Computed values

| formula | system | method | remark | ¹¹B Fermi contact term A_iso [MHz] | b(¹¹B) (A∥ = a + 2b) [MHz] |
|---|---|---|---|---|---|
| hexagonal boron nitride | (Mg_{B} + H_{i}) complex, at the measured lattice, charge -1, spin 1/2, about Cs symmetry, nucleus: B with 3 N at 1.48 to 1.51 Å, with the most spin | r2SCAN on HSE06 geometries | this charge is never the stable one; in a test radical the isotropic part was over 25% off the all-electron value | 104 | 27.0 |